Computed values

We ran optB88-vdW//rev-vdW-DF2 on the reaction Ir(EtCp)* → Ir* + (EtCp)* on Al/Ir-terminated IrAl(110) (remark: the same calculation in rev-vdW-DF2 missed its lab check; the barrier may be too low, as DFT didn't follow the whole path; a much lower path may exist; DFT didn't follow the whole path) and found that its activation barrier relative to the adsorbed reactant is 2.26 eV.

When the reaction SiCl* → Cl* + Si* on Mo/Si-terminated tetragonal MoSi2(110) is calculated with optB88-vdW//rev-vdW-DF2 (remark: the same calculation in rev-vdW-DF2 missed its lab check; an earlier saddle may be higher), the activation barrier relative to the adsorbed reactant is 0.02 eV.

We ran RPBE//rev-vdW-DF2 on the fragmentation of a C6 chain adsorbed on Ru(0001) into surface-bound CCCC and C2 (chain-C6: a chain of bare carbon atoms) and found that its activation barrier relative to the adsorbed reactant is 1.33 eV.

When the SiF4* → SiF3* + F* step on ruthenium/silicon-terminated CsCl-type RuSi(110) is calculated with rev-vdW-DF2 (remark: this method missed its lab check; DFT didn't follow the whole path), the activation barrier relative to the adsorbed reactant is 0.87 eV and the apparent activation energy relative to the gas-phase reactant is 0.67 eV.

We ran r2SCAN+rVV10//rev-vdW-DF2 on the dissociation of adsorbed HN(CH3)2 into adsorbed CH3NHCH2 and H on Co(0001) (remark: the same calculation in rev-vdW-DF2 missed its lab check) and found that its activation barrier relative to the adsorbed reactant is 0.96 eV and its apparent activation energy relative to the gas-phase reactant is -0.28 eV.

We ran optB88-vdW//rev-vdW-DF2 on the reaction Al(EtCp)I* → AlI* + (EtCp)* on Al/Ni-terminated NiAl(110) (remark: the same calculation in rev-vdW-DF2 missed its lab check) and found that its activation barrier relative to the adsorbed reactant is 0.63 eV.

We ran rev-vdW-DF2 on the dissociation of adsorbed NHN into adsorbed N2 and H on Cu(111) (remark: this method missed its lab check; the saddle is mainly another motion than the bond's breaking) and found that its activation barrier relative to the adsorbed reactant is 0.45 eV.

When the reaction Al(CH3CH(CH2)CH3)2(CH3)* → Al(CH3CH(CH2)CH3)2* + CH3* on Al-terminated γ-TiAl(110) is calculated with r2SCAN+rVV10//rev-vdW-DF2 (remark: the same calculation in rev-vdW-DF2 missed its lab check; the slab's lower magnetic state isn't used), the activation barrier relative to the adsorbed reactant is 0.01 eV and the apparent activation energy relative to the gas-phase reactant is -1.37 eV.